{"compound": "B4 zinc(II) oxide", "system": "Cu_Zn center, charge state 0, total spin 1/2, point group approx. Cs", "method": "HSE", "remark": "its structure isn't quite that of the measured centre", "net spin on all the Cu atoms [electrons]": 0.81, "net spin on all the O atoms [electrons]": 0.18, "net spin on all the Zn atoms [electrons]": 0.01}
{"compound": "cubic indium sesquioxide", "system": "Cu_In center, charge state 0, S = 1, In site with 6 O neighbors at 2.18 Å on average, approximate S₆ symmetry", "method": "PBEsol on HSE06 geometries", "net spin on all the Cu atoms [electrons]": 0.87, "net spin on all the In atoms [electrons]": 0.01, "net spin on all the O atoms [electrons]": 1.12}